Simulation summary

crystal; symmetry; functional; remark; result; expt.
thulium chromite (TmCrO3); No. 62; PBE; 4f moments left out; magnetic moment 0.00 μ_B/atom; -
lead diiodide (PbI2); No. 62; r²SCAN+rVV10; -; heat of formation -0.69 eV/atom; PbI2 (CdI2 type, P-3m1): formation enthalpy -175 kJ/mol, or -0.605 eV/atom
Sc2Pt3Zn; No. 164; r2SCAN; -; cell volume per atom 16.5 Å³ per atom; -
LiBaSeF; No. 129; the Wannier-Mott model (on r²SCAN's masses and permittivity); -; "Wannier-Mott exciton binding energy 0.342 eV; exciton Bohr radius (Wannier-Mott model) 5.4 Å"; -